crystal  space group  case  measured  method  remark  top zone-centre optical mode [1/cm]
PdRaBr6  R-3m, No. 166  -  -  PET-MAD-S 1.6 (machine-learned potential)  without LO-TO splitting  223
InZnAu  F-43m, No. 216  -  -  r2SCAN  without LO-TO splitting  143
Cd3HgTl4Cl4  I-42m  +1.2% biaxial strain in the (001) plane  -  r2SCAN  without LO-TO splitting  111
monoclinic HfO2  -  (010) plane strained biaxially by -1%  unstrained HfO2 (monoclinic, P21/c): highest zone-centre phonon 774 cm⁻¹ (highest Raman-active mode, Raman spectroscopy)  PBEsol  without LO-TO splitting  767